formula	space group	system	functional	remark	result
Ni2Si (dinickel silicide)	Pnma	Co2Si-type structure, axes b < a < c, in shear on (010) along [100], other stresses relaxed	r2SCAN	this method missed its lab check	ideal shear strength (ISS) taken as the first peak in true stress 6.95 GPa; ratio of ideal shear strength to shear modulus 0.082
4H-silicon carbide	-	V_C–H_i center, on the hexagonal site of C, net spin 0 μB at charge +3 and 1 μB at charge +2, in a metastable form at charge +3	HSE06	one charge is never the lowest (negative U); other motions may carry the capture; the carrier changes its orbital on the way; one vibration describes it poorly; such barriers missed their lab check, and real ones can be far lower	electron capture barrier from Marcus theory (initial charge state +3) 0.91 eV
rhombohedral BTO	-	point defect Ni_Ba	r2SCAN	-	net atomic charge of Ni from Bader analysis, defect charge state +2 1.42 e; net atomic charge of Ni from Bader analysis, defect charge state +1 1.32 e; net atomic charge of Ni from Bader analysis, defect charge state -1 0.79 e
heavily scandium-doped InP (F-43m, 1.2×10²¹ dopant atoms/cm³ on 6.25% of the indium sites)	-	periodic array of neutral dopants, at the undoped r2SCAN+rVV10 lattice, no spin-orbit coupling	TASK on r2SCAN geometries	not checked against measurements	mean energy of the second-lowest Sc d level in the conduction band above the valence band edge 4.43 eV; onset of the second-lowest Sc d-derived conduction-band level above the VBM 4.20 eV; top of the next-to-lowest Sc d band inside the conduction band, referenced to the VBM 4.56 eV; percent occupancy of the second-lowest Sc d resonant level in the conduction band 0.0 %; fraction of the second-lowest Sc d conduction-band state localized on Sc 34 %